{"compound": "Ta2MoWN4", "space_group": "P-6m2", "system": "(2+2) SL", "method": "r2SCAN", "formation energy [eV/atom]": -0.79}
{"compound": "Y2TaNbO8", "space_group": "P-4m2", "system": "(1+1) SL", "method": "SevenNet-0 (machine-learned potential)", "formation energy [eV/atom]": -3.13}
{"compound": "Zn2AsBr", "system": "two-dimensional structure", "method": "PBE+D3", "remark": "doubtful: it includes the strain energy of another functional's geometry", "formation energy [eV/atom]": -0.23}
{"compound": "BiSbSe3", "system": "sheet", "method": "r2SCAN+D3(BJ)", "formation energy [eV/atom]": -0.29}
{"compound": "Pd2Cu2InSnBi2", "space_group": "P3m1", "system": "(1+1) SL", "method": "WC", "remark": "doubtful: it includes the strain energy of another functional's geometry", "formation energy [eV/atom]": -0.19}
{"compound": "MnCuCdAl", "space_group": "P4mm", "method": "SevenNet-l3i5 (machine-learned potential)", "formation energy [eV/atom]": -0.06}
{"compound": "PbCdSeTe", "space_group": "R3m", "method": "PBEsol", "formation energy [eV/atom]": -0.39}
{"compound": "Zr2Ta2C2PN", "space_group": "P4/mmm", "system": "(1+1) SL", "method": "MACE-MPA-0 (machine-learned potential)", "formation energy [eV/atom]": -0.83}